Simulation summary

## MnAu2 in I4/mmm
r2SCAN results
root-mean-square displacement of Mn along one axis at 298 K: 0.093 angstrom
root-mean-square displacement of Au along one axis at 298 K: 0.098 angstrom

## ordered AlSb0.25As0.75 in P-43m
r²SCAN+rVV10 and r²SCAN results
longitudinal piezoelectric e constant maximised over direction: 0.08 C/m²
max. longitudinal piezo coefficient d: 0.8 pC/N
maximum piezoelectric strain constant in shear: 1.3 pC/N
absolute hydrostatic piezoelectric constant dh: 0.0 pC/N
maximum longitudinal piezoelectric voltage coefficient g33*: 8.2 mV m/N
highest thickness coupling coefficient k_t²: 0.0 %

## CaSc2VO6 in P1, at 600 K
r²SCAN+U results
cubic anharmonicity of the forces at classical thermal amplitudes as a percentage of the harmonic term: 22
four-phonon percentage of the total scattering rate of heat-carrying phonons: 9
Wigner coherence term as a percentage of total κL: 29

## BiSiSe3 in R-3
r²SCAN+rVV10 results
root-mean-square displacement of Bi along one axis at 298 K: 0.131 angstrom
root-mean-square displacement of Si along one axis at 298 K: 0.113 angstrom
root-mean-square displacement of Se along one axis at 298 K: 0.124 angstrom